Computed values

| Crystal | Method | E<sub>rel</sub> (start = 0) [eV] |
|---|---|---|
| Si: silicon with 2 Cu and 1 Si added, structure 92649c | PBEsol | 0.00 |